Formula & Symmetry & Method & Formation energy [eV per atom] & lab value \\
\hline
CsCl-type RbBr & Pm3̄m & PBE & -1.78 & RbBr (Fm-3m): formation enthalpy -389.2 kJ/mol (298 K) \\